Simulation summary

Within DFT-r2SCAN, trigonal Ag1 Au4 Cu1 Sn6 (P3m1, trigonal) is found to have a density of states within about 0.4 eV of the Fermi level of 0.330 states/eV per atom and an energy of mixing from Au2CuSn3 and Au2AgSn3 in the P-6m2 structure of -0.183 meV/atom. Within SevenNet-0+D3(BJ) (machine-learned potential), a (11-20) slab of rhombohedral Ca1 F2 Hf1 O2 (R3m, rhombohedral) (film thickness 3.7 Å) is found to have a surface energy of 0.9 J/m². Within DFT-PBEsol, N substituting for O (site 2 of 6) in Mg3CdZn2O6 (P3m1) (16.7% N) is found to have a lattice constant a of 3.034 Å, a lattice constant c of 15.25 Å, a mean distance from the doped site to its 6 nearest neighbours of 2.167 Å and a change in volume per atom of 0.817 %. Within DFT-PBEsol, GeSiCSn (R3m) is found to have a density of states within about 0.2 eV of the Fermi level of 0.046 states/eV per atom. Within DFT-PBE, orthorhombic Al1 B1 Mg3 S6 (Pmn21, orthorhombic) is found to have a volume of 20 Å³ per atom. A neutral Al vacancy (V_Al) in a sheet of Al2 H8 Mg1 (supercell of 44 atoms) was studied in DFT-r2SCAN, where its height between the outermost atoms equals 6.479 Å, its mean outward shift of the defect site's first shell of neighbours equals -0.488 Å and its largest shift of a host atom equals 0.754 Å. Within DFT-r2SCAN, substitutional Zr on the W site (Zr_W) (site 1 of 2) in monoclinic Mo3 N4 W1 (Cm, monoclinic) (substituted fraction x = 1/4) (remark: doubtful) is found to have a substitution energy of -2.3 eV. Within DFT-PBEsol, the (11-20) surface of NiTeSe (P3m1) (9.3 Å film) is found to have a surface energy of 0.8 J/m².